Calculated properties

formula & case & method & remark & layer-averaged cation Bader charge (cation layer 13, numbered from the positive face of the polarisation) [e] & layer-averaged cation Bader charge (cation layer 14, numbered from the positive face of the polarisation) [e] & layer-averaged cation Bader charge (cation layer 15, numbered from the positive face of the polarisation) [e] & layer-averaged cation Bader charge (cation layer 16, numbered from the positive face of the polarisation) [e] \\
\hline
slab model of the orthorhombic Pca21 Hf0.5Zr0.5O2 (011) surface (free-standing, 16 cation layers) & c-axis polarization, alternating hafnium and zirconium planes, uncovered surfaces & r2SCAN+rVV10 & not checked against measurements; it may have no barrier to the lower form; only metastable & 2.67 & 2.67 & 2.65 & 2.61 \\